DFT results

tetragonal CaScPt2Al (I-4m2, No. 119), neutral Al_{Sc}, 25-atom cell, from the pure elements / SOGGA (remark: doubtful: it includes the strain energy of another functional's geometry) / E_f 0.21 eV
L12 TiPd3 (Pm-3m, No. 221), Na_{Ti}, 11.1% Na / MS-PBEl (remark: doubtful: the average over energy may be far from the value at the Fermi level itself, and can even change the other way) / N(E) within ~0.4 eV of EF 0.426 states/eV per atom
trigonal La2PbI2 (P-3m1, No. 164), atomically thin sheet, 3 layers / SevenNet-l3i5+D3(BJ) (machine-learned potential) / cleavage energy 0.26 J m⁻²
RuRh8, slab cut parallel to the (100) plane, about 8 Å thick ({110} on the underlying cubic axes) / HSEsol / N(E) within ~0.2 eV of EF 0.772 states/eV per atom
Mn (P63/mmc), (0001) surface, 9.9 Å film / DFT-HSE06 (remark: doubtful: it includes the strain energy of another functional's geometry) / surface formation energy 3.02 J m⁻²
trigonal Sr2CN2F2 (P-3m1, No. 164), (11-20) surface, 6.0 Å film / DFT-HSE06 / mean nearest-neighbour distance 1.905 Å / slab thickness between the outermost nuclei 4.012 Å / shortest interatomic distance d_min 1.225 Å
monoclinic La6AgAuO12 (C2/m, No. 12) / DFT-PBEsol / median optical transition energy 6.708 eV / ΔH_mix relative to La3AgO6 (P2/m) and La3AuO6 (P2/m) -0.088 meV/atom
monoclinic NaCu3ZrTeSeS2 (Cm, No. 8) / DFT-HSE06 (remark: doubtful: the cell and its end members may not have kept one structure) / ΔH_mix relative to NaCu3ZrSe2S2 (Cmm2) and NaCu3ZrTe2S2 (Cmm2) -4.087 meV/atom